Calculated properties

r2SCAN meta-GGA predicts that (001) cleavage of diplatinum silicide (Pt2Si) [I4/mmm] (cut between atomic planes 1.49 Å apart, with Si outermost on one side and Pt on the other) has a cleavage stress σ at an opening of 0.15 Å (unrelaxed) of 14.2 GPa, a cleavage stress σ at an opening of 0.3 Å (unrelaxed) of 22.4 GPa, a cleavage stress σ at an opening of 0.45 Å (unrelaxed) of 26.3 GPa, a cleavage stress σ at an opening of 0.6 Å (unrelaxed) of 27.3 GPa, a cleavage stress σ at an opening of 0.8 Å (unrelaxed) of 25.6 GPa and a cleavage stress σ at an opening of 1.05 Å (unrelaxed) of 20.9 GPa.
r2SCAN meta-GGA gives (0001) cleavage of scandium (Sc) [P63/mmc] (cut between atomic planes 2.59 Å apart) (remark: a lower, probably false magnetic state was set aside) a cleavage stress σ at an opening of 0.15 Å (unrelaxed) of 4.58 GPa, a cleavage stress σ at an opening of 0.3 Å (unrelaxed) of 7.27 GPa, a cleavage stress σ at an opening of 0.45 Å (unrelaxed) of 8.62 GPa, a cleavage stress σ at an opening of 0.6 Å (unrelaxed) of 9.97 GPa, a cleavage stress σ at an opening of 0.8 Å (unrelaxed) of 11.2 GPa and a cleavage stress σ at an opening of 0.95 Å (unrelaxed) of 11.5 GPa.
r2SCAN meta-GGA predicts that cleavage on the (100) plane of CuBe [Pm-3m] (cut between atomic planes 1.34 Å apart, with Cu outermost on one side and Be on the other) has a cleavage stress σ at an opening of 1.05 Å (unrelaxed) of 22.1 GPa, a cleavage stress σ at an opening of 1.4 Å (unrelaxed) of 16.8 GPa, a cleavage stress σ at an opening of 1.9 Å (unrelaxed) of 10.2 GPa, a cleavage stress σ at an opening of 2.6 Å (unrelaxed) of 4.64 GPa and a cleavage stress σ at an opening of 3.6 Å (unrelaxed) of 1.18 GPa.
r2SCAN meta-GGA predicts that (211) cleavage of titanium carbide (TiC) [Fm-3m] (a cut that shares one atomic plane's atoms between the two sides, with C outermost on one side and Ti on the other) (remark: r2SCAN probably overstates the clean faces' magnetism; this cut was chosen for its relaxed work, and a flat one may break fewer bonds) has a cleavage stress σ at an opening of 0.15 Å (unrelaxed) of 30.5 GPa, a cleavage stress σ at an opening of 0.3 Å (unrelaxed) of 49.5 GPa, a cleavage stress σ at an opening of 0.45 Å (unrelaxed) of 59.6 GPa, a cleavage stress σ at an opening of 0.6 Å (unrelaxed) of 63.6 GPa, a cleavage stress σ at an opening of 0.67 Å (unrelaxed) of 64.0 GPa and a cleavage stress σ at an opening of 0.8 Å (unrelaxed) of 62.7 GPa.
r2SCAN meta-GGA gives (10-11) cleavage of lithium niobate (LiNbO3) [R3c] (LiNbO3-type structure, a corrugated cut whose sides interlock by 0.60 Å, with O outermost on both sides) (remark: this cut was chosen for its relaxed work, and a flat one may break fewer bonds) a cleavage stress σ at an opening of 0.15 Å (unrelaxed) of 12.9 GPa, a cleavage stress σ at an opening of 0.3 Å (unrelaxed) of 21.1 GPa, a cleavage stress σ at an opening of 0.45 Å (unrelaxed) of 25.3 GPa, a cleavage stress σ at an opening of 0.6 Å (unrelaxed) of 27.1 GPa, a cleavage stress σ at an opening of 0.66 Å (unrelaxed) of 27.2 GPa and a cleavage stress σ at an opening of 0.8 Å (unrelaxed) of 26.6 GPa.
r2SCAN meta-GGA gives decohesion at a (10-10) layer of vanadium atoms substituting for tantalum in tantalum nitride (TaN) [P-6m2] (WC-type structure, 2.95 V per nm² or 1 per 4 primitive cells of the plane, neutral cell, cut between atomic planes 1.70 Å apart, with N outermost on one side and Ta on the other) (remark: r2SCAN probably overstates the clean faces' magnetism) a cleavage stress σ at an opening of 0.25 Å (unrelaxed) of 46.5 GPa, a cleavage stress σ at an opening of 0.45 Å (unrelaxed) of 58.2 GPa, a cleavage stress σ at an opening of 0.52 Å (unrelaxed) of 58.9 GPa, a cleavage stress σ at an opening of 0.65 Å (unrelaxed) of 56.7 GPa, a cleavage stress σ at an opening of 0.9 Å (unrelaxed) of 41.8 GPa and a cleavage stress σ at an opening of 1.4 Å (unrelaxed) of 12.9 GPa.
r2SCAN meta-GGA gives decohesion at a (0001) layer of tungsten atoms substituting for ruthenium in ruthenium (Ru) [P63/mmc] (3.95 W per nm² or 1 per 4 primitive cells of the plane, neutral cell, cut between atomic planes 2.13 Å apart) a cleavage stress σ at an opening of 2.2 Å (unrelaxed) of 7.83 GPa.
r2SCAN meta-GGA gives decohesion at a (111) layer of ruthenium atoms substituting for copper in copper (Cu) [Fm-3m] (6.03 Ru per nm² or 1 per 3 primitive cells of the plane, neutral cell, cut between atomic planes 2.06 Å apart) a cleavage stress σ at an opening of 0.25 Å (unrelaxed) of 20.6 GPa, a cleavage stress σ at an opening of 0.45 Å (unrelaxed) of 24.3 GPa, a cleavage stress σ at an opening of 0.65 Å (unrelaxed) of 22.9 GPa, a cleavage stress σ at an opening of 0.9 Å (unrelaxed) of 18.7 GPa, a cleavage stress σ at an opening of 1.4 Å (unrelaxed) of 10.8 GPa and a cleavage stress σ at an opening of 2.2 Å (unrelaxed) of 3.84 GPa.
r2SCAN meta-GGA gives (0001) cleavage of silicon (Si) [P63/mmc] (hexagonal-diamond structure, cut between atomic planes 2.37 Å apart) a cleavage stress σ at an opening of 1.4 Å (unrelaxed) of 15.4 GPa, a cleavage stress σ at an opening of 1.9 Å (unrelaxed) of 4.78 GPa, a cleavage stress σ at an opening of 2.6 Å (unrelaxed) of 1.22 GPa and a cleavage stress σ at an opening of 3.6 Å (unrelaxed) of 0.18 GPa.
r2SCAN meta-GGA gives (110) cleavage of iridium (Ir) [Fm-3m] (cut between atomic planes 1.36 Å apart) (remark: r2SCAN probably overstates the clean faces' magnetism) a cleavage stress σ at an opening of 0.15 Å (unrelaxed) of 25.1 GPa, a cleavage stress σ at an opening of 0.3 Å (unrelaxed) of 36.8 GPa, a cleavage stress σ at an opening of 0.45 Å (unrelaxed) of 40.6 GPa, a cleavage stress σ at an opening of 0.52 Å (unrelaxed) of 40.8 GPa, a cleavage stress σ at an opening of 0.6 Å (unrelaxed) of 40.5 GPa and a cleavage stress σ at an opening of 0.8 Å (unrelaxed) of 38.3 GPa.
r2SCAN+rVV10 predicts that cleavage on the (0001) plane of HfS2 [P-3m1] (1T polytype, cut between atomic planes 3.00 Å apart, with S outermost on both sides) has a cleavage stress σ at an opening of 0.15 Å (unrelaxed) of 0.79 GPa, a cleavage stress σ at an opening of 0.3 Å (unrelaxed) of 1.24 GPa, a cleavage stress σ at an opening of 0.45 Å (unrelaxed) of 1.45 GPa, a cleavage stress σ at an opening of 0.6 Å (unrelaxed) of 1.52 GPa, a cleavage stress σ at an opening of 0.65 Å (unrelaxed) of 1.51 GPa and a cleavage stress σ at an opening of 0.8 Å (unrelaxed) of 1.48 GPa.
r2SCAN meta-GGA gives (111) cleavage of indium arsenide (InAs) [F-43m] (cut between atomic planes 2.65 Å apart, with In outermost on one side and As on the other) a cleavage stress σ at an opening of 0.15 Å (unrelaxed) of 7.01 GPa, a cleavage stress σ at an opening of 0.3 Å (unrelaxed) of 10.8 GPa, a cleavage stress σ at an opening of 0.45 Å (unrelaxed) of 12.5 GPa, a cleavage stress σ at an opening of 0.6 Å (unrelaxed) of 13.0 GPa, a cleavage stress σ at an opening of 0.8 Å (unrelaxed) of 12.7 GPa and a cleavage stress σ at an opening of 1.05 Å (unrelaxed) of 11.4 GPa.
r2SCAN meta-GGA predicts that (101) cleavage of zirconia (ZrO2) [P42/nmc] (tetragonal structure, cut between atomic planes 1.17 Å apart, with O outermost on both sides) has a cleavage stress σ at an opening of 1.05 Å (unrelaxed) of 12.6 GPa, a cleavage stress σ at an opening of 1.4 Å (unrelaxed) of 7.36 GPa, a cleavage stress σ at an opening of 1.9 Å (unrelaxed) of 3.34 GPa, a cleavage stress σ at an opening of 2.6 Å (unrelaxed) of 1.14 GPa and a cleavage stress σ at an opening of 3.6 Å (unrelaxed) of 0.26 GPa.
DFT (PBEsol) predicts that (001) cleavage of FeNi [P4/mmm] (L10 structure, cut between atomic planes 1.77 Å apart, with Ni outermost on one side and Fe on the other) has a cleavage stress σ at an opening of 1.4 Å (unrelaxed) of 21.6 GPa, a cleavage stress σ at an opening of 1.9 Å (unrelaxed) of 12.0 GPa, a cleavage stress σ at an opening of 2.6 Å (unrelaxed) of 4.46 GPa and a cleavage stress σ at an opening of 3.6 Å (unrelaxed) of 0.77 GPa.